At the DFT-PBE level, a free-standing 2D crystal of Se4 Sn1 Ti1 (+2% biaxial strain in its plane) shows a mean distance to the nearest neighbour of 2.630 Å, a height between the outermost atoms of 3.091 Å, a shortest distance from Sn to its first shell of neighbours of 2.732 Å and a longest distance from Sn to its first shell of neighbours of 2.799 Å.
At the PET-OMat-S (machine-learned potential) level, Al1 Ga1 In1 N3 (P3m1) shows a bulk modulus of 151 GPa.
At the DFT (LDA) level, C1 Cr1 Ta1 Ti1 (P-3m1) shows a formation energy of -0.2 eV/atom.
According to DFT-PBEsol, In1 O3 W1 (Pm-3m) (+1.5% uniaxial strain along [001]) has an energy relative to the unstrained cell of 2.861 meV/atom and a uniaxial stress, positive in tension of 4.687 GPa.
At the HSE06@PBE level, InAlSb2 (F-43m) shows a theoretical band gap of 1.2 eV.
At the DFT-PBE level, Ba1 O9 Pb3 Sr2 (P4/mmm) shows a theoretical band gap of 0.0 eV.
At the SevenNet-0 (machine-learned potential) level, Li2 Nb1 O6 Ta1 (Amm2) shows a shear modulus (Hill average) of 19.41 GPa, a Young's modulus (Hill average) of 52.87 GPa, a Poisson's ratio (Hill average) of 0.362, a longitudinal speed of sound in a polycrystal of 4.542 km/s, a transverse speed of sound in a polycrystal of 2.114 km/s and an elastic Debye temperature of 289.5 K.
At the LAK level, orthorhombic CaTiO3 (Pnma) (+2% biaxial strain in the (001) plane, other dimensions held) shows a theoretical smallest direct gap of 2.892 eV. In the lab, unstrained CaTiO3 (orthorhombic perovskite, Pnma) shows a smallest direct gap of 3.5 eV (Gamma-Gamma, approximate).
According to DFT-PBEsol, Fe2 P2 Sr1 (I4/mmm) (on the lattice of SrFe2As2) has a mean distance to the nearest neighbour of 2.436 Å and a mean distance from the P site to its 4 nearest neighbours of 2.220 Å.
According to DFT-PBE, Al3 Cu1 In2 O8 (Cm) (-1.6% biaxial strain in the (001) plane) has a lattice constant a of 16.82 Å, a lattice constant b of 3.216 Å, a lattice constant c of 5.841 Å, a density of 5.298 g/cm³, a mean distance to the nearest neighbour of 1.892 Å and a shortest distance from Al to its first shell of neighbours of 1.781 Å.
At the DFT-PBE level, Ge1 Pt6 Si2 (P-62m) (+2% biaxial strain in the (0001) plane) shows a theoretical band gap of 0.0 eV.
At the PET-OMat-S (machine-learned potential) level, Au3 In1 Pd1 (P3m1) shows an elastic constant C11 of 109.0 GPa, an elastic constant C12 of 90.92 GPa, an elastic constant C13 of 85.19 GPa, an elastic constant C33 of 146.8 GPa and an elastic constant C44 of -0.95 GPa.
At the DFT (LDA) level, Al3 Ga1 O6 (R3) (-1.5% biaxial strain in the (0001) plane) shows an energy relative to the unstrained cell of 7.016 meV/atom and a mean in-plane stress, positive in tension of -8.951 GPa.
At the rigid-ion Morse (force field) level, Ge1 O6 Si2 (C222) (+3% biaxial strain in the (100) plane) shows an energy relative to the unstrained cell of 16.14 meV/atom and a mean in-plane stress, positive in tension of 5.801 GPa.
According to HSE06@PBE, Al1 Ga1 N2 (R3m) (+1% biaxial strain in the (11-20) plane) has a theoretical smallest direct gap of 3.821 eV.
At the DFT-PBE level, Mg2TiO4 (P4122) (-4.5% biaxial strain in the (001) plane, other dimensions held) shows an electron effective mass of 2.27 m_e.
At the DFT-PBE level, SnSi2O6 (C222) shows a volume of 17 Å³/atom.
At the HSEsol level, O6 Pb1 Sr2 Ti1 (Amm2) (at 9 GPa) shows a theoretical smallest direct gap of 3.270 eV.
At the DFT-PBE level, C2 Si1 Ti1 (P63mc) shows a theoretical band gap of 1.0 eV.
According to WC, NbZrCN (P4/mmm) (at 4 GPa) has a density of states at the Fermi level of 0.344 states/eV per atom and a mean Fermi velocity of 8.018 10⁵ m/s.
At the DFT-PBE level, C3 Ge1 Si3 Sn1 (P3m1) (+0.8% uniaxial strain along [11-20]) shows a theoretical band gap of 0.0 eV.
According to DFT-PBE, Al1 Co1 Cu1 Ir1 (F-43m) has a density of states within about 0.2 eV of the Fermi level of 1.058 states/eV per atom, a mean Fermi velocity of 2.620 10⁵ m/s, a spin polarisation near the Fermi level of -66.23 %, a largest spin moment on one atom of 0.968 μB, a Drude plasma energy (mean over directions) of 4.790 eV and a resistivity times mean free path, ρλ (mean over directions) of 8.836 10⁻¹⁶ Ω m².
According to PET-OMat-S (machine-learned potential), Li1 Sb1 Te2 (P4/mmm) has an energy relative to the R-3m order of 53.54 meV/atom.
At the DFT-PBE level, C2 Si1 Zr1 (Cm) (at 1.5 GPa) shows a longest distance from Si to its first shell of neighbours of 2.023 Å and a change in volume of -0.820 %.
According to DFT-r2SCAN, Al2 Nb3 W3 (Pmm2) has a formation energy of -0.2 eV/atom.
At the DFT-PBE level, Pb3Ge3Si4 (Imm2) (on the lattice of Sn3Ge3Si4) shows a density of states within about 0.2 eV of the Fermi level of 0.168 states/eV per atom.
According to DFT-r2SCAN, O8 Pb2 Te1 W1 (I-4) has a density of 7.792 g/cm³, a mean distance to the nearest neighbour of 1.949 Å, a lattice constant a of 5.504 Å, a lattice constant c of 12.02 Å and a mean distance from the Pb site to its 8 nearest neighbours of 2.624 Å.
At the DFT-PBEsol level, omeiite (OsAs2) (Pnnm) shows a bulk modulus of 186 GPa.
According to MS2, zinc-blende gallium bismuthide (F-43m) has a density of states within about 0.2 eV of the Fermi level of 0.099 states/eV per atom.
At the DFT-PBE level, a free-standing 2D crystal of Mo2 Se8 Ta1 Zr1 shows a density of states within about 0.2 eV of the Fermi level of 0.654 states/eV per atom.
According to HSE06@PBE, a free-standing 2D crystal of S1 Se1 Sn1 (+2.25% uniaxial strain in its plane, at right angles to a shortest lattice vector, other dimensions held) has a theoretical smallest direct gap of 1.636 eV.
At the DFT (LDA) level, Co4 Ge1 Si3 (P21) (at 7.5 GPa) shows a density of states within about 0.4 eV of the Fermi level of 0.370 states/eV per atom.